Simulation summary

[HSE06 ΔSCF on r2SCAN+rVV10 geometries] chlorinated rutile TiO2(110), with 2.6 terminal Cl and 2.6 bridging Cl per nm², Ru atom (bonded to 4 O) of intact adsorbed RuO4, coverage 0.87 per nm² (remark: its lab check passed, but had no case like this; its calibration, in a metal, may not carry over; less sure, as electrons probably drifted into a level that the hole pulls down; functionals disagree widely; less sure for a transition metal in a compound): Ru 3d5/2 BE (vs. E_vac of the adsorbate-free surface, one-point calibration to experiment) = 294.34 eV